Relaxed structures from a DFT study of gaseous BCl2(hmds); name: (bis(trimethylsilyl)amino)dichloroborane

They can include metastable forms and fragments. An ion may have rearranged or come apart. Learned potentials proposed many of the starting structures.

The neutral form of BCl2(hmds) (1 B, 6 C, 2 Cl, 18 H, 1 N and 2 Si atoms, singlet), relaxed in ωB97X-D3(BJ):
30
pbc="F F F"
B -0.553 -1.805 1.245
Cl -2.182 -2.055 1.909
Cl 0.605 -3.092 1.644
C -0.501 0.528 -2.213
Si -1.396 0.005 -0.652
C -2.623 -1.285 -1.228
C -2.298 1.433 0.137
N -0.211 -0.691 0.475
Si 1.406 0.029 0.628
C 1.241 1.893 0.548
C 2.546 -0.62 -0.698
C 2.139 -0.302 2.317
H -1.241 0.983 -2.892
H -0.089 -0.358 -2.722
H 0.312 1.252 -2.077
H -3.447 -1.449 -0.523
H -3.053 -0.941 -2.183
H -2.134 -2.254 -1.417
H -3.07 1.82 -0.548
H -2.8 1.098 1.058
H -1.626 2.263 0.396
H 0.771 2.293 -0.359
H 2.253 2.326 0.617
H 0.67 2.255 1.418
H 2.208 -0.354 -1.709
H 2.609 -1.718 -0.634
H 3.561 -0.214 -0.558
H 2.909 0.463 2.508
H 1.382 -0.214 3.112
H 2.611 -1.289 2.403

The cation of BCl2(hmds) (1 B, 6 C, 2 Cl, 18 H, 1 N and 2 Si atoms, charge +1, doublet), relaxed in ωB97X-D3(BJ):
30
pbc="F F F"
B -0.53 -1.735 1.193
Cl -1.516 -1.482 2.587
Cl 0.064 -3.273 0.687
C -0.503 0.493 -2.373
Si -1.428 0.009 -0.846
C -2.547 -1.441 -1.122
C -2.261 1.408 0.044
N -0.174 -0.569 0.39
Si 1.489 0.186 0.711
C 1.269 2.022 0.653
C 2.528 -0.525 -0.651
C 1.985 -0.417 2.39
H -1.244 0.836 -3.114
H 0.028 -0.365 -2.814
H 0.21 1.314 -2.216
H -3.05 -1.774 -0.201
H -3.337 -1.139 -1.829
H -2.017 -2.296 -1.567
H -3.104 1.741 -0.585
H -2.671 1.087 1.013
H -1.596 2.268 0.202
H 0.919 2.395 -0.32
H 2.254 2.48 0.847
H 0.584 2.373 1.44
H 2.236 -0.159 -1.645
H 2.501 -1.625 -0.651
H 3.57 -0.214 -0.466
H 2.987 -0.019 2.62
H 1.302 -0.063 3.178
H 2.053 -1.514 2.447

The anion of BCl2(hmds) (1 B, 6 C, 2 Cl, 18 H, 1 N and 2 Si atoms, charge -1, doublet), relaxed in ωB97X-D3(BJ):
30
pbc="F F F"
B 0.054 -2.116 0.586
Cl -1.105 -2.864 1.845
Cl 0.144 -3.192 -0.957
C -0.777 0.255 -2.424
Si -1.379 -0.042 -0.664
C -2.832 -1.22 -0.733
C -2.066 1.598 -0.027
N -0.12 -0.653 0.334
Si 1.371 0.078 0.769
C 1.306 1.955 0.516
C 2.809 -0.511 -0.291
C 1.786 -0.158 2.586
H -1.581 0.651 -3.069
H -0.418 -0.696 -2.849
H 0.061 0.971 -2.443
H -3.273 -1.355 0.267
H -3.604 -0.815 -1.41
H -2.524 -2.211 -1.097
H -2.992 1.843 -0.575
H -2.316 1.517 1.044
H -1.366 2.436 -0.155
H 1.057 2.233 -0.521
H 2.299 2.379 0.746
H 0.573 2.433 1.184
H 2.61 -0.291 -1.353
H 2.938 -1.599 -0.194
H 3.75 -0.009 -0.002
H 2.713 0.38 2.851
H 0.967 0.229 3.214
H 1.913 -1.226 2.82

The neutral form of BCl(hmds) (1 B, 6 C, 1 Cl, 18 H, 1 N and 2 Si atoms, doublet), relaxed in ωB97X-D3(BJ):
29
pbc="F F F"
B -1.9 -1.274 0.272
Cl -3.56 -0.844 -0.165
C 2.096 -1.442 -0.41
Si 0.724 -1.162 0.83
C 1.238 0.064 2.146
C 0.354 -2.795 1.651
N -0.74 -0.547 0.03
Si -0.798 1.015 -0.828
C 0.927 1.633 -1.208
C -1.651 2.257 0.272
C -1.656 0.827 -2.474
H 2.582 -0.517 -0.745
H 2.869 -2.076 0.055
H 1.719 -1.976 -1.296
H 0.442 0.158 2.902
H 2.148 -0.288 2.657
H 1.444 1.067 1.747
H -0.434 -2.706 2.413
H 1.271 -3.162 2.143
H 0.031 -3.552 0.921
H 1.425 1.011 -1.967
H 0.819 2.645 -1.632
H 1.587 1.713 -0.334
H -1.093 2.386 1.213
H -1.709 3.239 -0.225
H -2.673 1.938 0.521
H -1.205 0.003 -3.051
H -2.732 0.63 -2.379
H -1.525 1.754 -3.057

The cation of BCl(hmds) (1 B, 6 C, 1 Cl, 18 H, 1 N and 2 Si atoms, charge +1, singlet), relaxed in ωB97X-D3(BJ):
29
pbc="F F F"
B -1.558 -1.378 -0.453
Cl -2.768 -2.444 -0.8
C 2.205 -1.5 -0.177
Si 0.768 -1.115 0.922
C 1.092 0.237 2.142
C 0.075 -2.644 1.718
N -0.606 -0.536 -0.177
Si -0.714 1.162 -0.907
C 0.97 1.587 -1.542
C -1.32 2.283 0.434
C -1.965 0.973 -2.269
H 2.628 -0.607 -0.657
H 3.003 -1.959 0.432
H 1.931 -2.223 -0.961
H 0.195 0.488 2.727
H 1.862 -0.116 2.848
H 1.478 1.153 1.671
H -0.835 -2.436 2.303
H 0.82 -3.062 2.414
H -0.147 -3.437 0.984
H 1.327 0.857 -2.285
H 0.912 2.568 -2.041
H 1.719 1.674 -0.741
H -0.595 2.405 1.25
H -1.509 3.28 0.003
H -2.269 1.923 0.862
H -1.65 0.238 -3.027
H -2.96 0.689 -1.889
H -2.089 1.939 -2.784

The anion of BCl(hmds) (1 B, 6 C, 1 Cl, 18 H, 1 N and 2 Si atoms, charge -1, singlet), relaxed in ωB97X-D3(BJ):
29
pbc="F F F"
B 0.002 -0.493 0.278
Cl -1.219 -2.051 0.194
C 0.672 -1.284 3.342
Si 1.414 -0.939 1.636
C 2.391 -2.487 1.156
C 2.658 0.471 1.838
N -0.175 0.593 -0.469
Si -1.328 1.03 -1.619
C -0.952 2.757 -2.296
C -3.083 1.107 -0.924
C -1.369 -0.124 -3.114
H -0.059 -2.105 3.274
H 1.449 -1.565 4.075
H 0.143 -0.396 3.725
H 2.917 -2.336 0.198
H 3.141 -2.749 1.923
H 1.705 -3.34 1.031
H 3.145 0.688 0.874
H 3.439 0.233 2.581
H 2.14 1.391 2.155
H 0.049 2.777 -2.759
H -1.691 3.073 -3.053
H -0.955 3.497 -1.479
H -3.131 1.814 -0.079
H -3.815 1.429 -1.686
H -3.376 0.113 -0.549
H -0.378 -0.165 -3.596
H -1.627 -1.144 -2.786
H -2.107 0.203 -3.868
